an As-vacancy defect near the interface of pseudomorphically strained In0.5Al0.5As on In0.5Ga0.5As(001) (0.7 Å into the In0.5Ga0.5As from interface 1, at a site bonded to 1 Al + 1 Ga + 2 In) was studied in DFT-HSE06 (remark: one site in one model; one charge is only metastable; the defect moves or rebonds away from this site; not converged with the cell's size; this method missed its lab check), where its transition level above valence band of In0.5Al0.5As (-2/-3) equals 1.3 eV and its transition level below conduction band of In0.5Al0.5As (-2/-3) equals 0.04 eV.